Computed values

[TaO(C<sub>9</sub>H<sub>6</sub>NO)(OH)<sub>3</sub>]⁻(aq), distorted octahedral, singlet, ligand bound by 1 phenolic O and 1 ring N; ligand, in any protonation state: 8-hydroxyquinolinate / ωB97M-V/SMD//B3LYP-D4 with no outer waters / Wiberg bond index between Ta and the ligand's phenolic O 0.53 / Ta–N(ring) Wiberg bond index 0.23 / Ta–O(oxo) Wiberg bond order 1.60 / lowest Ta–OH WBI 0.70 / Ta–OH Wiberg bond order (highest value) 0.75